DFT results

1. lithium calcium osmium oxide LiCa₃OsO₆ (R-3c), (11-20) surface plane: r²SCAN VBM depth below vacuum 3.10 eV
2. potassium cadmium arsenide KCd₄As₃ (R-3m), (10-14) surface plane: the study of adsorption in HSE06+D4 (starting from r2SCAN's structures) (remark: at this coverage) hydrogen adsorption energy E_ads at the HSE06-D4 level 0.51 eV, HSE06-D4 adsorption energy of H relative to that of CO 0.71 eV